- In1 O3 Sc1 (Pnma): r²SCAN distance to the next valence band 0.04 eV
- F1 Ho3 O10 Si3 (P2₁/c): r²SCAN distance to the next valence band 0.00 eV
- O6 Pd1 Sr2 Te1 (C2/m): r²SCAN distance to the next valence band 0.34 eV
- C3 O9 Sc2 (I2₁3): r²SCAN distance to the next valence band 0.00 eV
- C₃H₆BrLiN₂ (P2₁/c): r²SCAN+rVV10 distance to the next valence band 0.00 eV
- At6 Cs2 Na1 Y1 (Fm-3m): r²SCAN+rVV10 distance to the next valence band 0.00 eV
- C₁₂H₈Ag₂N₄ (C2/c): r²SCAN+rVV10 distance to the next valence band 0.06 eV
- Cu2 Lu2 O2 S1 Se1 (P4mm): r²SCAN distance to the next valence band 0.00 eV
- Be2 H2 P1 Rb1 (Cmcm): r²SCAN distance to the next valence band 0.23 eV
- Ra2PbHfO6 (Fm-3m): r²SCAN distance to the next valence band 0.00 eV
- Cd1 F1 Na2 O4 P1 (Pnma): r²SCAN distance to the next valence band 0.00 eV
- I2 O6 Se2 Sr3 (C2): r²SCAN distance to the next valence band 0.23 eV
- Ac1 F2 O4 Tc1 (P1): r²SCAN distance to the next valence band 0.07 eV
- Cl1 K3 O1 (Pnma): r²SCAN+rVV10 distance to the next valence band 0.00 eV
- C₄H₃BrN₂ (P2₁/c): r²SCAN+rVV10 distance to the next valence band 0.00 eV
- Na1 Se1 Tl1 (Pnma): r²SCAN+rVV10 distance to the next valence band 0.42 eV